{"formula": "Pd3Al", "sg": "P6_3/mmc", "xc": "GGA-PBEsol", "formation enthalpy [eV atom⁻¹]": -0.63}
{"formula": "VNi", "sg": "P4/mmm", "xc": "WC", "formation enthalpy [eV atom⁻¹]": -0.21}